Calculated properties

We ran PBEsol on H diffusion along the Σ9 (221)[1-10] STGB in fcc Cu (remark: the same calculation in r2SCAN missed its lab check) and found that its energy of H in the substitutional position above its ground-state configuration there is 0.62 eV and its interstitial H energy relative to the most stable H site there is 0.00 eV.